HSE06 ΔSCF on r2SCAN geometries gives the Bi-C pair (Bi$_\text{Ge}$–C$_\text{Ge}$) in Ge (at the measured lattice, charge -1, atom: Bi with 3 Ge at 2.71 to 2.73 Å and 1 C at 2.72 Å, part of the defect) (remark: such values missed their lab check, which had only other elements; one k-point can split like atoms by about 0.3 eV; the frozen core may make Bi's shifts too large) a core-level Bi 4f binding-energy shift (relative to Bi on Ge's site at charge +1) of -1.04 eV.